First-principles data

Within DFT-PBE, Mo2NdSiC in Cmcm is found to have a shear modulus of 67 GPa and a Young's modulus of 177 GPa. GaCu2Se2Br in I-4m2 was studied in r2SCAN+rVV10, where its shear modulus equals 23 GPa and its Young's modulus equals 61 GPa. Within DFT-r2SCAN, SnPtCe in Pnma is found to have a shear modulus of 40 GPa and a Young's modulus of 105 GPa. Within DFT-r2SCAN, FeCdO3 in R-3 is found to have a shear modulus of 43 GPa and a Young's modulus of 119 GPa.